First-principles data

According to LAK on r2SCAN geometries, an O atom (neighbours Ga at 1.86 Å (which has 5 O), Ga at 1.88 Å (6 O), In at 2.07 Å (4 O); 3.52 Å from the defect) at an O vacancy (charge 0; the missing O was bonded to 1 In and 3 Ga; nearest metals In at 1.5 Å, Ga at 1.6 Å, Ga at 2.7 Å, Ga at 2.7 Å and Ga at 3.1 Å) in non-crystalline In-Ga oxide of metal composition In:Ga = 1:1 (remark: such values missed their lab check; a learned potential made the glass; includes a lasting rearrangement of the glass) has an electric quadrupole coupling constant C_Q of the O-17 nucleus of 3.94 MHz and an EFG asymmetry parameter η of 0.38. At the LAK on r2SCAN geometries level, an O atom (bonded to 2 In and 1 Ga; 2.85 Å from the defect) at interstitial H (charge +1; as a hydroxyl; nearest metals In at 2.8 Å, Ga at 2.9 Å, In at 2.9 Å, In at 3.1 Å and In at 3.1 Å) in non-crystalline In-Ga oxide of metal composition In:Ga = 3:1 (remark: such values missed their lab check; a learned potential made the glass; includes a lasting rearrangement of the glass) shows an electric quadrupole coupling constant C_Q of the O-17 nucleus of 4.90 MHz. According to LAK on r2SCAN geometries, an O atom (bonded to 2 Ga and 1 Zn; 2.95 Å from the defect) at an O vacancy holding one H (charge -1; as H on metal; the missing O was bonded to 1 In, 1 Ga and 1 Zn; nearest metals Zn at 1.8 Å, In at 2.3 Å, Ga at 2.8 Å, Zn at 3.2 Å and Ga at 3.5 Å) in a-InGaZnO (In:Ga:Zn = 1:3:2) (remark: such values missed their lab check; a learned potential made the glass; metals trap two of the electrons, and in HSE06 such forms are almost never as stable as charge +1; includes a lasting rearrangement of the glass; the sign means little, as η is near 1) has an electric quadrupole coupling constant C_Q of the O-17 nucleus of 5.10 MHz. At the r2SCAN level, an O atom (bonded to 1 In and 2 Ga; 2.72 Å from the defect) at interstitial H (charge -1; as H on metal; nearest metals Ga at 1.6 Å, Ga at 2.2 Å, In at 2.2 Å, Ga at 2.8 Å and Zn at 3.0 Å) in a-InGaZnO4 obtained at a quenching rate of 270 K ps⁻¹ (remark: such values missed their lab check; a learned potential made the glass; usually not the lowest form at this charge) shows an electric quadrupole coupling constant C_Q of the O-17 nucleus of 5.26 MHz and an EFG asymmetry parameter η of 0.29. According to r2SCAN with semicore states, an O atom (bonded to 4 Zn at 1.99 to 2.09 Å) in amorphous In-Ga-Zn oxide (In:Ga:Zn = 1:1:4) (defect-free, quenched sample 1) (remark: such values missed their lab check; a learned potential made the glass; the sign means little, as η is near 1) has an electric quadrupole coupling constant C_Q of the O-17 nucleus of -2.00 MHz. According to HSE06 on r2SCAN geometries, an O atom (bonded to 2 In and 1 Ga; 3.67 Å from the defect) at interstitial H (charge +1; as a hydroxyl; nearest metals Zn at 2.3 Å, Zn at 2.3 Å, Zn at 2.5 Å, In at 2.6 Å and In at 2.7 Å) in a-InGaZnO (In:Ga:Zn = 3:1:2) (remark: such values missed their lab check; a learned potential made the glass) has an electric quadrupole coupling constant C_Q of the O-17 nucleus of -3.44 MHz. According to LAK on r2SCAN geometries, an O atom (bonded to 1 In and 2 Ga; 2.89 Å from the defect) at an O vacancy holding one H (charge +1; as H on metal; the missing O was bonded to 2 In and 2 Ga; nearest metals Ga at 1.8 Å, Ga at 2.1 Å, In at 2.5 Å, In at 2.5 Å and Zn at 3.2 Å) in amorphous In-Ga-Zn oxide (In:Ga:Zn = 4:2:3) (remark: such values missed their lab check; a learned potential made the glass; the sign means little, as η is near 1) has an electric quadrupole coupling constant C_Q of the O-17 nucleus of 3.92 MHz. According to LAK on r2SCAN geometries, an O atom (bonded to 1 In, 2 Ga and 1 Zn; 3.29 Å from the defect) at interstitial H (charge -1; as H on metal; nearest metals Zn at 1.6 Å, In at 2.0 Å, In at 3.3 Å, Ga at 3.4 Å and In at 3.6 Å) in a-InGaZnO (In:Ga:Zn = 2:2:1) (remark: such values missed their lab check; a learned potential made the glass; usually not the lowest form at this charge; includes a lasting rearrangement of the glass) has an electric quadrupole coupling constant C_Q of the O-17 nucleus of 2.84 MHz.